Calculated properties

According to HSE06 hybrid DFT, Pt3CuAl2 (P4/mmm) (on the lattice of Rh3CuAl2) has a calculated energy band gap of 0.00 eV. According to PBEsol+D3(BJ), MgCdS2 (P-4m2) (-1.2% biaxial strain in the (001) plane) has a calculated energy band gap of 2.22 eV.